DFT results

r²SCAN predicts that a neutral tungsten monovacancy in cubic K3WS4 (I-43m) (32-atom supercell) (remark: doubtful: the average over energy may be far from the value at the Fermi level itself, and can even change the other way) has an electronic density of states near the Fermi level (within about 0.4 eV) of 0.410 states/eV per atom.
HSE gives the orthorhombic MgLaNiAl (110) surface (Cmc2_1) (11.9 Å thick layer) (remark: doubtful: it includes the strain energy of another functional's geometry) a surface energy σ of 1.29 J/m2.